In experiments on SiC (F-43m), the formation enthalpy is -65.3 kJ/mol, or -0.338 eV/atom (cubic, beta, 298.15 K). RPBE predicts that 3C-SiC (F-43m) (remark: doubtful: it includes the strain energy of another functional's geometry) has a ΔEf of -0.26 eV per atom. LDA gives GdOF (R-3m) a net magnetic moment μ of 2.33 μB/atom.